At the r²SCAN level, Ir at the Σ19 symmetric tilt grain boundary of bcc Mo with boundary plane (116) and tilt axis [1-10] (energetically preferred site, 0.61 nm² of boundary area per solute atom) shows a shortest Ir-Mo distance from the solute of 2.44 Å, a Bader charge of the Ir solute of -1.27 e and a Voronoi volume of the Ir solute of 16.0 Å³.